We ran GGA-PBEsol on GaCu2ScO4 (P-3m1, trigonal) and found that its ΔH_f is -1.87 eV per atom.
When NbLaSr2O6 (Fm-3m, cubic) is calculated with GGA-PBEsol, the ΔH_f is -2.95 eV per atom.
When ScSb3Se6 (R3m, rhombohedral) is calculated with LDA (remark: doubtful: it includes the strain energy of another functional's geometry), the ΔH_f is -0.59 eV per atom.
We ran r²SCAN on BAl3N2As2 (P3m1, trigonal) and found that its ΔH_f is -0.05 eV per atom.
When Pd2IrNb3 (P4/mmm, tetragonal) is calculated with PET-OMat-S (machine-learned potential), the ΔH_f is -0.38 eV per atom.
We ran GGA-PBEsol on YCsSe2 (R3m, rhombohedral) and found that its ΔH_f is -1.75 eV per atom.
We ran HSE06 on CuZn3 (I4/mmm, tetragonal) and found that its ΔH_f is -0.05 eV per atom. Experimentally, CuZn3 (phase not stated) has a formation enthalpy of -33.5 kJ/mol (298 K).
When SnAu4In3 (Im-3m, cubic) is calculated with r²SCAN, the ΔH_f is -0.05 eV per atom.
When Zn2SSe (I-42d) is calculated with GGA-PBEsol, the ΔH_f is -0.74 eV per atom.
We ran r²SCAN on InCdScO4 (R3m, rhombohedral) and found that its ΔH_f is -2.33 eV per atom.
We ran SCAN+rVV10 on AlZnCa4 (P4/mmm, tetragonal) and found that its ΔH_f is -0.17 eV per atom.
When Zn5GaAg (P4/mmm, tetragonal) is calculated with GGA-PBEsol, the ΔH_f is 0.08 eV per atom.
We ran WC on SnGa2In (P4/mmm, tetragonal) and found that its ΔH_f is 0.03 eV per atom.
When Bi2Ca2Ba (P-3m1, trigonal) is calculated with PET-OMAD-S (machine-learned potential), the ΔH_f is -0.93 eV per atom.
We ran r²SCAN on Zn4AuCu3 (P4/mmm, tetragonal) and found that its ΔH_f is -0.13 eV per atom.
When Zr2VSe6 (P-31m, trigonal) is calculated with rVV10, the ΔH_f is -1.04 eV per atom.
When AuZnPd2Sc2 (Amm2, orthorhombic) is calculated with GGA-PBEsol, the ΔH_f is -0.79 eV per atom.
When Cu4RhFe (Amm2, orthorhombic) is calculated with r²SCAN, the ΔH_f is 0.07 eV per atom.
We ran HSE06 on TiHf2CN (R3m, rhombohedral) (remark: doubtful: it includes the strain energy of another functional's geometry) and found that its ΔH_f is -1.19 eV per atom.
We ran r²SCAN on Sc3LaSe4O4 (C2, monoclinic) and found that its ΔH_f is -2.58 eV per atom.
We ran r²SCAN on Ga2Ni2RuCuMo2 (C222, orthorhombic) and found that its ΔH_f is -0.04 eV per atom.
We ran MACE-MPA-0 (machine-learned potential) on BiSbTe3 (P21/m, monoclinic) and found that its ΔH_f is -0.19 eV per atom.
We ran rev-vdW-DF2 on Ni2CoPtSi2 (P4mm, tetragonal) and found that its ΔH_f is -0.51 eV per atom.
When Al3PAsSb (C222, orthorhombic) is calculated with r2SCAN+rVV10 (remark: doubtful: it includes the strain energy of another functional's geometry), the ΔH_f is -0.47 eV per atom.